Vacancy-assisted Ca migration in Ti$_{2}$CN (I4$_{1}$/amd) (atomically ordered alloy, impurity substituting for titanium and paired with a vacant titanium site) was studied in r2SCAN (remark: not checked against measurements), where its solute–vacancy binding enthalpy at 0 K (positive when the pair is bound) equals 0.01 eV.
the reaction Zr(CH3)Cp2Cl* + H* → ZrCp2Cl* + CH4* on Al-terminated D023-ZrAl3(110) was studied in r2SCAN+rVV10//rev-vdW-DF2 (remark: the same calculation in rev-vdW-DF2 missed its lab check; a lower minimum lies just before the saddle), where its activation barrier with respect to the separately adsorbed reactants equals 0.72 eV.
an Au adatom on Ir(110) was studied in RPBE (remark: the same calculation in r2SCAN+rVV10 missed its lab check on metal adatoms), where its adsorption energy referenced to the isolated gas-phase atom (negative if bound) equals -2.963 eV.
Within r2SCAN, a nearest-neighbor F$_{O}$–Hf$_{La}$ pair in A-lanthanum oxide (charge state +2, at the O site with 6 La neighbors at 2.73 Å) is found to have an avg. Bader charge (2 O sites, 2.1 Å from defect center) of -1.37 e, an avg. Bader charge (2 O sites, 2.6 Å from defect center) of -1.41 e, an avg. Bader charge (2 La sites, 3.0 Å from defect center) of 2.11 e, an avg. Bader charge (2 La sites, 3.1 Å from defect center) of 2.11 e, a q$_{Bader}$(O) for one atom 3.3 Å from the defect center of -1.35 e and a q$_{Bader}$(O) for one atom 3.6 Å from the defect center of -1.33 e.
Within r2SCAN, indium arsenide (F-43m) (uniaxial strain ε$_{zz}$, z ⊥ (100), ε$_{xx}$ = ε$_{yy}$ = ε$_{xy}$ = 0) (remark: not checked against measurements) is found to have a theoretical strength in uniaxial strain, taken at the first true-stress peak of 15.4 GPa, a critical engineering strain ε$_{c}$ at peak tensile stress of 36 % and an ideal strength σ$_{max}$ normalised to the longitudinal elastic modulus of 0.187.
A nearest-neighbor La$_{Hf}$–H$_{i}$ pair in HZO (Pc) (polar orthorhombic phase, Hf and Zr in alternate (001) planes, charge -1, spin 1/2, about C1 symmetry, nucleus: Hf with 7 O at 2.07 to 2.20 Å, 3.39 Å from the atom with the most spin) was studied in r2SCAN on HSE06 geometries (remark: hardly checked against measurements for such a metal; this charge is never the stable one; the isotropic part lacks core polarization), where its A$_{iso}$(¹⁷⁷Hf) equals -9.78 MHz and its ¹⁷⁷Hf anisotropic hyperfine parameter b (A∥ = a + 2b) equals 1.50 MHz.
the surface reaction in which adsorbed Al(hfac) on Rh(100) splits into Al* and hfac* (hfac: hexafluoroacetylacetonate) was studied in r2SCAN+rVV10//rev-vdW-DF2 (remark: this method puts whole depositions too far uphill), where its reaction energy relative to isolated adsorbed species, without coadsorbate interactions equals 0.47 eV.
Within PBEsol on HSE06 geometries, the Cd$_{Si}$ defect in α-quartz silica (charge +2, spin 2, about C2 symmetry, nucleus: Si with 4 O at 1.58 to 1.68 Å, 1.68 Å from the atom with the most spin, mean of 4 alike) (remark: a lower, rearranged state exists; the ground state is unsure; the isotropic part lacks core polarization) is found to have a Si-29 contact hyperfine constant of 7.65 MHz and a ²⁹Si dipolar hyperfine coupling T (A∥ = a$_{iso}$ + 2T) of -0.16 MHz.
An N atom (in C8H25N4Zr; bonded to H, 2 C and Zr) of reacted Zr(NMe2)4 (turned into C8H25N4Zr (with H from the slab, on O)) on Si0.5Ge0.5(100), with OH on each dimer's Si and H on its Ge, on alternate sides of the row (coverage 0.82 per nm²) was studied in HSE06 ΔSCF on r2SCAN+rVV10 geometries (remark: its lab check passed, but had no case like this; one random arrangement of the alloy; other products may be lower), where its BE(N 1s) relative to E$_{vac}$ of the surface prior to adsorption (single-line experimental calibration) equals 404.38 eV.
An In atom (neighbours O at 2.07, 2.08, 2.09 and 2.13 Å; nearest metal Zn at 3.22 Å; 2.43 Å from the defect) at an O vacancy (charge +2; the missing O was bonded to 3 In; nearest metals In at 2.4 Å, In at 2.5 Å, Zn at 2.8 Å, In at 3.2 Å and In at 3.4 Å) in amorphous In-Zn oxide (In:Zn = 2:1) was studied in r2SCAN (remark: not checked against measurements; a learned potential made the glass; without the cell's charged background, about 0.2 eV higher per unit of positive charge; with the core hole its sign may differ), where its initial-state indium 1s core-electron binding energy minus its mean value in the film without defects equals 0.48 eV and its ΔE$_{B}$(In 1s, initial state) with respect to the same site in the defect-free cell equals 0.52 eV.
The etch step (*Ge)3Ge(OCH3) + H2O(g) → (*Ge)2Ge(OCH3)(OH) + *GeH (H2O breaking the Ge-Ge back bond) on Ge(111), with one H on each top Ge atom (1.25 nm² cell) was studied in r2SCAN+rVV10 (remark: not checked against measurements), where its binding energy of the reactant to the surface (negative if bound) equals -0.35 eV and its reaction energy ΔE$_{r}$ (product relative to isolated reactants) equals 0.72 eV.
A Zn atom (bonded to 4 O; 3.70 Å from the defect) at an O vacancy holding two H (charge +2; as one H on metal and a hydroxyl; the missing O was bonded to 2 In and 2 Zn; nearest metals In at 2.1 Å, In at 2.1 Å, Zn at 2.2 Å, Zn at 2.5 Å and Ga at 3.4 Å) in a-InGaZnO$_{4}$ (cooling rate 3 K/ps) was studied in r2SCAN (remark: not checked against measurements; a learned potential made the glass; without the cell's charged background, about 0.2 eV higher per unit of positive charge; with the core hole its sign may differ), where its initial-state zinc 1s core-electron binding energy minus its mean value in the film without defects equals 0.40 eV and its ΔE$_{B}$(Zn 1s, initial state) with respect to the same site in the defect-free cell equals 0.14 eV.